First-principles data

Cu2ZnSnSe4 (space group I-42m) (+6.75% shear strain between [110] and [001]) was studied in r2SCAN, where its elastic strain energy equals 12.10 meV/atom and its σ_shear equals 2.476 GPa.
Within rev-vdW-DF2, β-InSe (space group P63/mmc) (+1.2% shear strain between [1-100] and [11-20]) is found to have an elastic strain energy of 0.280 meV/atom and a σ_shear of 0.250 GPa.
Within r2SCAN, L12 Au3Cu (+2% biaxial strain in the (110) plane, other dimensions held) is found to have an elastic strain energy of 11.80 meV/atom and a mean in-plane stress (negative in compression) of 5.793 GPa.
Within PET-MAD-S 1.6 (machine-learned potential), beta-cesium lead bromide (-1% uniaxial strain along [100]) is found to have an elastic strain energy of 0.235 meV/atom and a uniaxial tensile stress (negative in compression) of -0.184 GPa.
trigonal Mn2Ga2Si (space group P-3m1) (-3% biaxial strain in the (0001) plane, other dimensions held) was studied in r2SCAN (remark: doubtful), where its elastic strain energy equals 26.52 meV/atom and its mean in-plane stress (negative in compression) equals -10.59 GPa.
cubic Ni2GeS4 (space group Fd-3m) (-3% biaxial strain in the (001) plane) was studied in vdW-DF3-opt1 (remark: doubtful), where its elastic strain energy equals 3.167 meV/atom.
Within PET-MAD-S 1.6+D3(BJ) (machine-learned potential), Zr2TiSn2Se10 (space group P3m1) (-2.4% uniaxial strain along [1-100]) is found to have an elastic strain energy of 4.677 meV/atom and a uniaxial tensile stress (negative in compression) of -2.524 GPa.
orthorhombic Nb16CuPt (space group Cmmm) (+2.4% biaxial strain in the (010) plane) was studied in PET-OMat-S (machine-learned potential), where its elastic strain energy equals 9.226 meV/atom and its mean in-plane stress (negative in compression) equals 3.507 GPa.
Within SevenNet-l3i5 (machine-learned potential), rhombohedral LaRu2FeO6 (space group R3) (+1.2% biaxial strain in the (0001) plane) is found to have an elastic strain energy of 2.375 meV/atom and a mean in-plane stress (negative in compression) of 2.772 GPa.
Within r2SCAN, monoclinic H6InGaN2F6 (space group Cm) (+2% biaxial strain in the (001) plane, other dimensions held) is found to have an elastic strain energy of 1.485 meV/atom and a mean in-plane stress (negative in compression) of 1.863 GPa.
AgBC4N4 (space group P-43m) (+0.8% biaxial strain in the (001) plane) was studied in LDA, where its elastic strain energy equals 0.047 meV/atom and its mean in-plane stress (negative in compression) equals 0.058 GPa.
β-ditantalum nitride (-1.5% biaxial strain in the (0001) plane) was studied in LDA (remark: doubtful), where its elastic strain energy equals 8.894 meV/atom.
Within PET-OMat-S (machine-learned potential), tetragonal HfTa2Ge2 (space group P4/mbm) (-1% uniaxial strain along [110]) is found to have an elastic strain energy of 1.307 meV/atom and a uniaxial tensile stress (negative in compression) of -2.325 GPa.
triclinic HgGaCl4 (space group P-1) (-2.4% uniaxial strain along [100]) was studied in r²SCAN+D3(BJ), where its elastic strain energy equals 1.139 meV/atom and its uniaxial tensile stress (negative in compression) equals -0.466 GPa.
α-titanium (space group P63/mmc) (+4.5% shear strain between [0001] and [11-20]) was studied in GFN1-xTB (tight binding), where its elastic strain energy equals 5.215 meV/atom and its σ_shear equals 2.064 GPa.
tetragonal USn3 (space group P4/mmm) (+4.5% biaxial strain in the (110) plane, other dimensions held) was studied in SevenNet-0 (machine-learned potential), where its elastic strain energy equals 48.07 meV/atom and its mean in-plane stress (negative in compression) equals 5.985 GPa.
trigonal Sc3TiSn2N2 (space group P3m1) (+1.6% biaxial strain in the (0001) plane) was studied in SevenNet-l3i5 (machine-learned potential), where its elastic strain energy equals 5.721 meV/atom and its mean in-plane stress (negative in compression) equals 3.412 GPa.
Within r2SCAN, distorted-rutile niobium dioxide (space group I41/a) (+1.2% shear strain between [001] and [110]) is found to have an elastic strain energy of 0.481 meV/atom and a σ_shear of 1.103 GPa.
A15 Ti3Ir (space group Pm-3n) (+2.25% uniaxial strain along [110], other dimensions held) was studied in PBEsol, where its elastic strain energy equals 4.183 meV/atom and its uniaxial tensile stress (negative in compression) equals 4.063 GPa.
monoclinic Y4Hf2As5P (space group Cm) (+2.4% uniaxial strain along [010], other dimensions held) was studied in MACE-MPA-0 (machine-learned potential), where its elastic strain energy equals 6.490 meV/atom and its uniaxial tensile stress (negative in compression) equals 3.760 GPa.
orthorhombic Ti3VN4 (space group Cmmm) (-2.25% biaxial strain in the (001) plane, other dimensions held) was studied in PET-OMAD-S (machine-learned potential), where its elastic strain energy equals 18.64 meV/atom and its mean in-plane stress (negative in compression) equals -15.46 GPa.
kawazulite (Bi2Te2Se) (+4.5% uniaxial strain along [11-20], other dimensions held) was studied in r²SCAN+D3(BJ), where its elastic strain energy equals 14.51 meV/atom and its uniaxial tensile stress (negative in compression) equals 3.016 GPa.
tetragonal BaCu2S2 (space group I4/mmm) (+1.5% uniaxial strain along [110]) was studied in r2SCAN, where its elastic strain energy equals 0.759 meV/atom and its uniaxial tensile stress (negative in compression) equals 0.931 GPa.
trigonal Ba3SrNb2O9 (space group P-3m1) (+4.5% shear strain between [0001] and [11-20]) was studied in PBEsol, where its elastic strain energy equals 5.253 meV/atom and its σ_shear equals 2.438 GPa.
Within PET-OMAD-S (machine-learned potential), V3Ni (space group Pm-3n) (-1% uniaxial strain along [111]) is found to have an elastic strain energy of 0.886 meV/atom and a uniaxial tensile stress (negative in compression) of -2.349 GPa.
delafossite cuprous aluminate (space group R-3m) (+1% uniaxial strain along [0001]) was studied in PBEsol, where its elastic strain energy equals 1.499 meV/atom and its uniaxial tensile stress (negative in compression) equals 5.199 GPa.
rhombohedral BaCa3Rh6Cu2 (space group R3m) (-2.4% uniaxial strain along [0001]) was studied in MACE-MPA-0 (machine-learned potential), where its elastic strain energy equals 4.325 meV/atom and its uniaxial tensile stress (negative in compression) equals -3.125 GPa.
Within r2SCAN, tetragonal Zr4N2O5 (space group I4cm) (-1% biaxial strain in the (110) plane) is found to have an elastic strain energy of 3.067 meV/atom and a mean in-plane stress (negative in compression) of -4.086 GPa.
Within r2SCAN, trigonal AgPtB (space group P-3m1) (-1% uniaxial strain along [11-20]) (remark: doubtful) is found to have an elastic strain energy of -1.933 meV/atom.
Within r2SCAN, hexagonal CaRh3Ge2 (space group P6/mmm) (-2% uniaxial strain along [0001]) is found to have an elastic strain energy of 5.366 meV/atom and a uniaxial tensile stress (negative in compression) of -4.912 GPa.
Within rev-vdW-DF2, rhombohedral Pt3NiS8 (space group R-3m) (+1.6% biaxial strain in the (10-10) plane) is found to have an elastic strain energy of 2.659 meV/atom and a mean in-plane stress (negative in compression) of 1.496 GPa.
Within MACE-MPA-0+D3(BJ) (machine-learned potential), RbSc5Te8 (space group C2/m) (+2% uniaxial strain along [100], other dimensions held) is found to have an elastic strain energy of 2.048 meV/atom and a uniaxial tensile stress (negative in compression) of 1.058 GPa.